Simulation summary

At the DFT-PBEsol level, the band of the symmetric C-H stretch of CH3 bonded to Si (3 modes per cell) at the reacting site after the step O-H* + SiMe3(NMe2) → O-SiMe3* + HNMe2 on α-quartz SiO2(0001) with 9.7 geminal SiOH/nm² (supercell cross-section 1.4 nm²) (remark: such values missed their lab check in r2SCAN+rVV10; the product may have lower forms) shows a harmonic vibrational frequency (intensity-weighted average) of 2952 cm-1.